DFT results

| Formula | Space group | System | Method | Result |
|---|---|---|---|---|
| Ca3Ni3Cu | Cmcm | - | r²SCAN | enthalpy of formation -0.09 eV/atom |
| SnBe₂SiP₄ | I-4, tetragonal | Hᵢ | the study of a defect (r2SCAN, against HSE06's band edges) | ΔEf of the defect at midgap under optimal growth conditions for its formation 1.74 eV |
| GaNd₃O₆ | Cmc2₁, orthorhombic | - | r²SCAN | enthalpy of formation -3.29 eV/atom |
| ZnIr₂Ta | I4/mmm, tetragonal | - | r²SCAN | enthalpy of formation -0.64 eV/atom |